* Zr4AlPN2 (P-6m2): DFT (r2SCAN) electrons per atom (filled shells, N 2p) 4.0, band centre from the Fermi level (filled shells, N 2p) -5.32 eV
* Ba$_3$Pt$_4$Ga$_2$ (C2/m): DFT (r2SCAN) electrons per atom (filled shells, Ga 4p) 2.4, band centre from the Fermi level (filled shells, Ga 4p) -2.97 eV
* SrInGa3 (Cmcm): DFT (r2SCAN) electrons per atom (filled shells, Ga 4p) 2.4, band centre from the Fermi level (filled shells, Ga 4p) -2.88 eV
* Tl$_2$CuF$_4$ (I4/mmm): r2SCAN+U electrons per atom (filled shells, F 2p) 5.7, band centre from the valence band top (filled shells, F 2p) -3.32 eV
* La$_2$Pd$_3$Ga (Fmmm): DFT (r2SCAN) electrons per atom (filled shells, La 5d) 2.0, band centre from the Fermi level (filled shells, La 5d) -2.37 eV, electrons per atom (filled shells, La 4f) 0.2, band centre from the Fermi level (filled shells, La 4f) -2.05 eV, electrons per atom (filled shells, Pd 4d) 9.3, band centre from the Fermi level (filled shells, Pd 4d) -3.08 eV
* CeAu2Cd intermetallic (Fm-3m): DFT (r2SCAN) electrons per atom (filled shells, Ce 5d) 2.6, band centre from the Fermi level (filled shells, Ce 5d) -2.81 eV, electrons per atom (filled shells, Ce 4f) 1.2, band centre from the Fermi level (filled shells, Ce 4f) -0.41 eV, electrons per atom (filled shells, Au 5d) 9.6, band centre from the Fermi level (filled shells, Au 5d) -4.66 eV
* Mn$_2$NiSi (F$\bar{4}$3m): DFT (r2SCAN) electrons per atom (filled shells, Mn 3d) 5.8, band centre from the Fermi level (filled shells, Mn 3d) -3.16 eV, electrons per atom (filled shells, Ni 3d) 8.9, band centre from the Fermi level (filled shells, Ni 3d) -2.37 eV, electrons per atom (filled shells, Si 3p) 3.4, band centre from the Fermi level (filled shells, Si 3p) -4.59 eV
* Li$_2$Pb$_3$Cl$_8$ (C2/m): r2SCAN+rVV10 electrons per atom (filled shells, Pb 6s) 2.0, band centre from the valence band top (filled shells, Pb 6s) -5.92 eV, electrons per atom (filled shells, Pb 6p) 1.2, electrons per atom (filled shells, Cl 3p) 5.5, band centre from the valence band top (filled shells, Cl 3p) -1.87 eV
* TlHgPS$_4$ (P2$_1$/m): r2SCAN+rVV10 electrons per atom (filled shells, Tl 6s) 1.9, band centre from the valence band top (filled shells, Tl 6s) -3.95 eV, electrons per atom (filled shells, Tl 6p) 0.9, electrons per atom (filled shells, Hg 5d) 9.9, band centre from the valence band top (filled shells, Hg 5d) -6.25 eV, electrons per atom (filled shells, P 3p) 2.8
* LaWN$_3$ (R3m): DFT (r2SCAN) electrons per atom (filled shells, N 2p) 4.0, band centre from the valence band top (filled shells, N 2p) -3.17 eV
* PtCuAl$_3$ (P2$_1$/m): DFT (r2SCAN) electrons per atom (filled shells, Pt 5d) 9.1, band centre from the Fermi level (filled shells, Pt 5d) -4.95 eV, electrons per atom (filled shells, Cu 3d) 9.7, band centre from the Fermi level (filled shells, Cu 3d) -4.12 eV, electrons per atom (filled shells, Al 3p) 2.3, band centre from the Fermi level (filled shells, Al 3p) -4.33 eV
* Ta$_2$Ru$_5$P (Pbam): DFT (r2SCAN) electrons per atom (filled shells, Ta 5d) 3.7, band centre from the Fermi level (filled shells, Ta 5d) -3.41 eV, electrons per atom (filled shells, Ru 4d) 7.3, band centre from the Fermi level (filled shells, Ru 4d) -2.88 eV, electrons per atom (filled shells, P 3p) 3.4, band centre from the Fermi level (filled shells, P 3p) -5.39 eV
* Ra2UO3N (Immm): DFT (r2SCAN) electrons per atom (filled shells, U 6d) 1.8, band centre from the valence band top (filled shells, U 6d) -4.28 eV, electrons per atom (filled shells, U 5f) 2.8, band centre from the valence band top (filled shells, U 5f) -1.74 eV, electrons per atom (filled shells, O 2p) 5.0, band centre from the valence band top (filled shells, O 2p) -3.70 eV
* PbHoCuSe$_3$ (Pnma): DFT (r2SCAN) electrons per atom (filled shells, Pb 6s) 2.0, band centre from the valence band top (filled shells, Pb 6s) -7.82 eV, electrons per atom (filled shells, Pb 6p) 1.5, electrons per atom (filled shells, Ho 5d) 1.9, electrons per atom (filled shells, Cu 3d) 9.7, band centre from the valence band top (filled shells, Cu 3d) -1.92 eV
* La$_4$As$_2$S$_9$ (Pbcn): r2SCAN+rVV10 electrons per atom (filled shells, La 5d) 1.7, electrons per atom (filled shells, La 4f) 0.2, band centre from the valence band top (filled shells, La 4f) -1.24 eV, electrons per atom (filled shells, As 4s) 1.7, band centre from the valence band top (filled shells, As 4s) -10.37 eV, electrons per atom (filled shells, As 4p) 2.8
* BaCu$_6$As$_4$ (I4/mmm): DFT (r2SCAN) electrons per atom (filled shells, As 4p) 4.3, band centre from the Fermi level (filled shells, As 4p) -3.47 eV
* Y$_{11}$Ru$_4$In$_9$ (Cmmm): DFT (r2SCAN) electrons per atom (filled shells, Y 4d) 2.0, band centre from the Fermi level (filled shells, Y 4d) -2.06 eV, electrons per atom (filled shells, Ru 4d) 7.5, band centre from the Fermi level (filled shells, Ru 4d) -1.95 eV, electrons per atom (filled shells, In 5s) 1.1, band centre from the Fermi level (filled shells, In 5s) -5.93 eV
* ZrVCu (Amm2): DFT (r2SCAN) electrons per atom (filled shells, Zr 4d) 3.2, band centre from the Fermi level (filled shells, Zr 4d) -1.68 eV, electrons per atom (filled shells, V 3d) 4.0, band centre from the Fermi level (filled shells, V 3d) -1.37 eV, electrons per atom (filled shells, Cu 3d) 9.6, band centre from the Fermi level (filled shells, Cu 3d) -3.46 eV
* calcium lanthanum ruthenium oxide (Ca2LaRuO6) (P-1): DFT (r2SCAN) electrons per atom (filled shells, La 5d) 1.2, band centre from the valence band top (filled shells, La 5d) -3.06 eV, electrons per atom (filled shells, La 4f) 0.2, band centre from the valence band top (filled shells, La 4f) -2.14 eV, electrons per atom (filled shells, Ru 4d) 5.5, band centre from the valence band top (filled shells, Ru 4d) -4.17 eV
* CsRb2KCl4 (P2/m): r2SCAN+rVV10 electrons per atom (filled shells, Cs 5p) 6.0, band centre from the valence band top (filled shells, Cs 5p) -5.67 eV, electrons per atom (filled shells, Rb 4p) 6.0, band centre from the valence band top (filled shells, Rb 4p) -8.25 eV, electrons per atom (filled shells, K 3p) 6.0, band centre from the valence band top (filled shells, K 3p) -11.15 eV
* KSbF4 (Pmmn): DFT (r2SCAN) electrons per atom (filled shells, K 3p) 6.0, band centre from the valence band top (filled shells, K 3p) -11.15 eV, electrons per atom (filled shells, Sb 5s) 1.6, band centre from the valence band top (filled shells, Sb 5s) -5.34 eV, electrons per atom (filled shells, Sb 5p) 1.2, band centre from the valence band top (filled shells, Sb 5p) -3.85 eV
* Cu$_2$SiTe$_3$ (Fdd2): r2SCAN+rVV10 electrons per atom (filled shells, Cu 3d) 9.8, band centre from the valence band top (filled shells, Cu 3d) -2.75 eV, electrons per atom (filled shells, Si 3p) 2.5, electrons per atom (filled shells, Te 5s) 1.8, band centre from the valence band top (filled shells, Te 5s) -12.21 eV, electrons per atom (filled shells, Te 5p) 4.4
* ordered Mg$_{0.75}$Zn$_{0.25}$Zr$_3$ (P4/mmm): DFT (r2SCAN) electrons per atom (filled shells, Zr 4d) 3.3, band centre from the Fermi level (filled shells, Zr 4d) -1.19 eV, electrons per atom (filled shells, Zn 3d) 9.9, band centre from the Fermi level (filled shells, Zn 3d) -6.68 eV
* CeAcVN$_4$ (Cmcm): DFT (r2SCAN) electrons per atom (filled shells, Ac 5f) 0.4, band centre from the Fermi level (filled shells, Ac 5f) -2.55 eV, electrons per atom (filled shells, V 3d) 3.1, band centre from the Fermi level (filled shells, V 3d) -3.72 eV, electrons per atom (filled shells, N 2p) 3.9, band centre from the Fermi level (filled shells, N 2p) -2.65 eV
* CaYAg$_4$ (Cmmm): DFT (r2SCAN) electrons per atom (filled shells, Y 4d) 2.4, band centre from the Fermi level (filled shells, Y 4d) -1.90 eV, electrons per atom (filled shells, Ag 4d) 9.8, band centre from the Fermi level (filled shells, Ag 4d) -4.96 eV
* ZrCrNi$_4$ (F$\bar{4}$3m): DFT (r2SCAN) electrons per atom (filled shells, Zr 4d) 3.2, band centre from the Fermi level (filled shells, Zr 4d) -2.68 eV, electrons per atom (filled shells, Cr 3d) 5.0, band centre from the Fermi level (filled shells, Cr 3d) -1.83 eV, electrons per atom (filled shells, Ni 3d) 8.8, band centre from the Fermi level (filled shells, Ni 3d) -2.13 eV
* (NH$_4$)$_2$AlB$_5$O$_{10}$·4H$_2$O (C222$_1$): DFT (r2SCAN) electrons per atom (filled shells, N 2p) 4.2, band centre from the valence band top (filled shells, N 2p) -6.54 eV, electrons per atom (filled shells, H 1s) 0.4, band centre from the valence band top (filled shells, H 1s) -6.51 eV, electrons per atom (filled shells, Al 3p) 0.7, band centre from the valence band top (filled shells, Al 3p) -3.50 eV
* C40H20F10O6 (P-1): r2SCAN+rVV10 electrons per atom (filled shells, C 2p) 2.6, band centre from the valence band top (filled shells, C 2p) -5.56 eV, electrons per atom (filled shells, H 1s) 0.7, band centre from the valence band top (filled shells, H 1s) -6.00 eV, electrons per atom (filled shells, O 2p) 4.3, band centre from the valence band top (filled shells, O 2p) -4.57 eV
* Sr$_2$CoN (P4/mmm): r2SCAN+rVV10 electrons per atom (filled shells, Co 3d) 7.7, band centre from the Fermi level (filled shells, Co 3d) -2.37 eV, electrons per atom (filled shells, N 2p) 4.5, band centre from the Fermi level (filled shells, N 2p) -4.45 eV
* Ba$_2$AgO$_3$ (Immm): DFT (r2SCAN) electrons per atom (filled shells, Ag 4d) 9.4, band centre from the valence band top (filled shells, Ag 4d) -4.72 eV, electrons per atom (filled shells, Ba 5p) 5.8, band centre from the valence band top (filled shells, Ba 5p) -12.08 eV, electrons per atom (filled shells, O 2p) 5.2, band centre from the valence band top (filled shells, O 2p) -2.60 eV
* NiGa2CrO6 (C2/c): r2SCAN+U electrons per atom (filled shells, Ni 3d) 8.2, band centre from the Fermi level (filled shells, Ni 3d) -2.68 eV, electrons per atom (filled shells, Ga 4s) 0.5, band centre from the Fermi level (filled shells, Ga 4s) -6.54 eV, electrons per atom (filled shells, Ga 4p) 0.7, band centre from the Fermi level (filled shells, Ga 4p) -4.47 eV
* Rb$_4$BaMn$_3$F$_{12}$ (Im$\bar{3}$m): r2SCAN+U electrons per atom (filled shells, Rb 4p) 6.0, band centre from the valence band top (filled shells, Rb 4p) -10.37 eV, electrons per atom (filled shells, Ba 5p) 5.9, band centre from the valence band top (filled shells, Ba 5p) -11.44 eV, electrons per atom (filled shells, Mn 3d) 5.1, band centre from the valence band top (filled shells, Mn 3d) -1.99 eV